[DFT (r2SCAN)] amorphous InGaZnO4 (cooled at 270 K/ps), O atom (bonded to 3 In and 1 Ga; 2.91 Å from the defect) at an O vacancy with one H 4.0 Å away (charge -1; as H on metal; the missing O was bonded to 2 In and 1 Ga; the metals nearest to the vacant site are Zn at 1.7 Å, In at 2.0 Å, In at 2.5 Å, Zn at 3.0 Å and Ga at 3.5 Å) (remark: not checked against measurements; a learned potential made the glass; it may ionize in a larger cell; metals trap two of the electrons, and in HSE06 such forms are almost never as stable as charge +1; without the cell's charged background, about 0.2 eV higher per unit of positive charge; with the core hole its sign may differ): initial-state O 1s binding-energy shift (relative to its element's mean in the defect-free film) = 0.36 eV, initial-state O 1s binding-energy shift (relative to the same atom without the defect) = -0.26 eV
[DFT (r2SCAN)] amorphous oxide of In and Ga in the atomic ratio 3:1, O atom (bonded to 2 In and 1 Ga; 3.60 Å from the defect) at an O vacancy (charge +2; the missing O was bonded to 3 In and 1 Ga; nearest metals In at 2.1 Å, In at 2.2 Å, In at 2.6 Å, Ga at 2.6 Å and In at 3.6 Å) (remark: not checked against measurements; a learned potential made the glass; without the cell's charged background, about 0.2 eV higher per unit of positive charge; with the core hole its sign may differ): initial-state O 1s binding-energy shift (relative to its element's mean in the defect-free film) = 0.07 eV, initial-state O 1s binding-energy shift (relative to the same atom without the defect) = 0.29 eV
[DFT (r2SCAN)] amorphous oxide of In and Ga in the atomic ratio 2:1, O atom (neighbours In at 2.06 Å (which has 6 O), In at 2.18 Å (6 O), In at 2.24 Å (6 O), In at 2.48 Å (5 O); 2.58 Å from the defect) at an O vacancy holding one H (charge +1; as H on metal; the missing O was bonded to 2 In and 1 Ga; nearest metals Ga at 1.9 Å, In at 2.1 Å, In at 2.7 Å, In at 3.3 Å and In at 3.5 Å) (remark: not checked against measurements; a learned potential made the glass; without the cell's charged background, about 0.2 eV higher per unit of positive charge; with the core hole its sign may differ): initial-state O 1s binding-energy shift (relative to its element's mean in the defect-free film) = 0.34 eV, initial-state O 1s binding-energy shift (relative to the same atom without the defect) = 0.72 eV
[DFT (r2SCAN)] amorphous oxide of Ga and Zn in the atomic ratio 1:1, O atom (bonded to 2 Ga and 2 Zn; 2.84 Å from the defect) at an O vacancy holding two H (charge 0; as two H on metals; the missing O was bonded to 1 Ga and 2 Zn; nearest metals Ga at 1.8 Å, Zn at 2.0 Å, Zn at 2.1 Å, Zn at 2.8 Å and Zn at 3.7 Å) (remark: not checked against measurements; a learned potential made the glass; with the core hole its sign may differ): initial-state O 1s binding-energy shift (relative to its element's mean in the defect-free film) = 0.81 eV, initial-state O 1s binding-energy shift (relative to the same atom without the defect) = 0.28 eV
[DFT (r2SCAN)] amorphous oxide of Ga and Zn in the atomic ratio 1:5, O atom (bonded to 1 Ga and 3 Zn; 2.81 Å from the defect) at an O vacancy (charge +2; the missing O was bonded to 4 Zn; nearest metals Zn at 1.9 Å, Zn at 2.0 Å, Zn at 2.3 Å, Zn at 2.4 Å and Ga at 2.9 Å) (remark: not checked against measurements; a learned potential made the glass; without the cell's charged background, about 0.2 eV higher per unit of positive charge; with the core hole its sign may differ): initial-state O 1s binding-energy shift (relative to its element's mean in the defect-free film) = 0.31 eV, initial-state O 1s binding-energy shift (relative to the same atom without the defect) = 0.36 eV
[DFT (r2SCAN)] amorphous indium gallium zinc oxide with an atomic ratio of In:Ga:Zn = 3:1:1, O atom (bonded to 2 In and 1 Ga; 3.68 Å from the defect) at an O vacancy with one H 3.6 Å away (charge -1; as H on metal; the missing O was bonded to 3 In; the metals nearest to the vacant site are Ga at 1.7 Å, In at 1.7 Å, In at 2.3 Å, In at 3.1 Å and In at 3.1 Å) (remark: not checked against measurements; a learned potential made the glass; it may ionize in a larger cell; metals trap two of the electrons, and in HSE06 such forms are almost never as stable as charge +1; without the cell's charged background, about 0.2 eV higher per unit of positive charge; with the core hole its sign may differ): initial-state O 1s binding-energy shift (relative to its element's mean in the defect-free film) = -0.19 eV, initial-state O 1s binding-energy shift (relative to the same atom without the defect) = -0.06 eV
[DFT (r2SCAN)] amorphous In-Ga-Zn oxide (In:Ga:Zn = 2:1:3), O atom (bonded to 1 Ga and 2 Zn; 3.19 Å from the defect) at an O vacancy (charge +2; the missing O was bonded to 2 In and 2 Zn; nearest metals In at 2.4 Å, In at 2.4 Å, Zn at 2.6 Å, Zn at 3.4 Å and Zn at 3.5 Å) (remark: not checked against measurements; a learned potential made the glass; without the cell's charged background, about 0.2 eV higher per unit of positive charge; with the core hole its sign may differ): initial-state O 1s binding-energy shift (relative to its element's mean in the defect-free film) = 0.64 eV, initial-state O 1s binding-energy shift (relative to the same atom without the defect) = 0.25 eV
[DFT (r2SCAN)] amorphous indium gallium zinc oxide with an atomic ratio of In:Ga:Zn = 1:3:6, O atom (bonded to 1 In, 1 Ga and 2 Zn; 3.32 Å from the defect) at an O vacancy holding two H (charge 0; as two H on metals; the missing O was bonded to 4 Zn; nearest metals Zn at 1.8 Å, Zn at 2.1 Å, Zn at 2.4 Å, Zn at 2.8 Å and Ga at 3.4 Å) (remark: not checked against measurements; a learned potential made the glass; with the core hole its sign may differ): initial-state O 1s binding-energy shift (relative to its element's mean in the defect-free film) = 0.27 eV, initial-state O 1s binding-energy shift (relative to the same atom without the defect) = -0.03 eV
[DFT (r2SCAN)] amorphous indium gallium zinc oxide with an atomic ratio of In:Ga:Zn = 3:2:1, O atom (bonded to 4 In; 3.00 Å from the defect) at interstitial H (charge +1; as a hydroxyl; nearest metals In at 2.6 Å, In at 2.6 Å, Ga at 2.6 Å, Ga at 2.7 Å and In at 3.0 Å) (remark: not checked against measurements; a learned potential made the glass; without the cell's charged background, about 0.2 eV higher per unit of positive charge; with the core hole its sign may differ): initial-state O 1s binding-energy shift (relative to its element's mean in the defect-free film) = 0.18 eV, initial-state O 1s binding-energy shift (relative to the same atom without the defect) = 0.10 eV
[DFT (r2SCAN)] amorphous indium gallium zinc oxide with an atomic ratio of In:Ga:Zn = 1:3:2, O atom (bonded to 1 In and 2 Zn; 3.01 Å from the defect) at an O vacancy (charge 0; the missing O was bonded to 2 In, 1 Ga and 1 Zn; nearest metals In at 1.8 Å, Zn at 1.9 Å, In at 2.3 Å, Zn at 3.2 Å and Ga at 3.2 Å) (remark: not checked against measurements; a learned potential made the glass; includes a lasting rearrangement of the glass; with the core hole its sign may differ): initial-state O 1s binding-energy shift (relative to its element's mean in the defect-free film) = -0.64 eV, initial-state O 1s binding-energy shift (relative to the same atom without the defect) = 0.35 eV
[DFT (r2SCAN)] amorphous oxide of In and Ga in the atomic ratio 1:2, O atom (bonded to 3 Ga; 2.38 Å from the defect) at an O vacancy holding two H (charge +2; as one H on metal and a hydroxyl; the missing O was bonded to 3 Ga; nearest metals Ga at 1.8 Å, Ga at 2.3 Å, Ga at 2.7 Å, Ga at 3.0 Å and Ga at 3.0 Å) (remark: not checked against measurements; a learned potential made the glass; without the cell's charged background, about 0.2 eV higher per unit of positive charge; with the core hole its sign may differ): initial-state O 1s binding-energy shift (relative to its element's mean in the defect-free film) = 0.59 eV, initial-state O 1s binding-energy shift (relative to the same atom without the defect) = 0.36 eV
[DFT (r2SCAN)] amorphous Ga2O3, O atom (bonded to 3 Ga; 2.77 Å from the defect) at interstitial H (charge -1; as H on metal; nearest metals Ga at 1.6 Å, Ga at 2.0 Å, Ga at 3.1 Å, Ga at 3.6 Å and Ga at 3.6 Å) (remark: not checked against measurements; a learned potential made the glass; usually not the lowest form at this charge; without the cell's charged background, about 0.2 eV higher per unit of positive charge; with the core hole its sign may differ): initial-state O 1s binding-energy shift (relative to its element's mean in the defect-free film) = 0.14 eV, initial-state O 1s binding-energy shift (relative to the same atom without the defect) = -0.39 eV
[DFT (r2SCAN)] amorphous oxide of Ga and Zn in the atomic ratio 1:2, O atom (neighbours Ga at 1.84 Å (which has 4 O), Zn at 1.89 Å (4 O), Ga at 1.90 Å (4 O); 2.04 Å from the defect) at an O vacancy (charge +2; the missing O was bonded to 1 Ga and 2 Zn; nearest metals Zn at 1.9 Å, Ga at 2.2 Å, Zn at 2.6 Å, Ga at 3.2 Å and Ga at 3.9 Å) (remark: not checked against measurements; a learned potential made the glass; includes a lasting rearrangement of the glass; without the cell's charged background, about 0.2 eV higher per unit of positive charge; with the core hole its sign may differ): initial-state O 1s binding-energy shift (relative to its element's mean in the defect-free film) = 0.95 eV, initial-state O 1s binding-energy shift (relative to the same atom without the defect) = 1.34 eV
[DFT (r2SCAN)] amorphous oxide of In and Zn in the atomic ratio 2:1, O atom (bonded to 3 In and 1 Zn; 3.46 Å from the defect) at interstitial H (charge -1; as H on metal; nearest metals Zn at 1.8 Å, In at 1.9 Å, Zn at 2.3 Å, Zn at 2.9 Å and In at 3.5 Å) (remark: not checked against measurements; a learned potential made the glass; usually not the lowest form at this charge; without the cell's charged background, about 0.2 eV higher per unit of positive charge; with the core hole its sign may differ): initial-state O 1s binding-energy shift (relative to its element's mean in the defect-free film) = -0.30 eV, initial-state O 1s binding-energy shift (relative to the same atom without the defect) = 0.01 eV
[DFT (r2SCAN)] amorphous indium gallium zinc oxide with an atomic ratio of In:Ga:Zn = 1:2:1, O atom (neighbours Ga at 1.85 Å (which has 4 O), Ga at 1.95 Å (4 O), Ga at 1.97 Å (4 O); 2.09 Å from the defect) at an O vacancy (charge +2; the missing O was bonded to 2 Ga and 1 Zn; nearest metals Ga at 1.9 Å, Zn at 2.3 Å, Ga at 2.6 Å, Zn at 3.2 Å and Zn at 3.2 Å) (remark: not checked against measurements; a learned potential made the glass; without the cell's charged background, about 0.2 eV higher per unit of positive charge; with the core hole its sign may differ): initial-state O 1s binding-energy shift (relative to its element's mean in the defect-free film) = 0.96 eV, initial-state O 1s binding-energy shift (relative to the same atom without the defect) = 0.90 eV
[DFT (r2SCAN)] amorphous oxide of Ga and Zn in the atomic ratio 5:1, interstitial H (charge -1) (remark: not checked against measurements; a learned potential made the glass; without the cell's charged background, about 0.2 eV higher per unit of positive charge; with the core hole its sign may differ; some sites include a lasting rearrangement of the glass; most sites probably have a lower form): initial-state O 1s binding-energy shift (averaged over the O within 4 Å of the defect, relative to the same atoms without it, mean over 32 sites) = -0.13 eV, initial-state O 1s binding-energy shift (averaged over the O within 4 Å of the defect, relative to the same atoms without it, lowest of 32 sites) = -0.28 eV, initial-state O 1s binding-energy shift (averaged over the O within 4 Å of the defect, relative to the same atoms without it, highest of 32 sites) = 0.19 eV